First-principles data

crystal & space group & functional & remark & result \\
\hline
SrZn2Al2 & Fmmm & SCAN & - & N(E) within ~0.4 eV of EF 0.367 states/eV per atom \\
ZrNbAl4 & F-43m & OFR2 & - & atomic volume 16 Å3/atom \\
Ba2IrCu & R3m & DFT-LDA & doubtful: it includes the strain energy of another functional's geometry & E_f -0.1 eV per atom \\
Nb4CuIn & I422 & HSE06 hybrid DFT & - & N(E) within ~0.2 eV of EF 0.626 states/eV per atom \\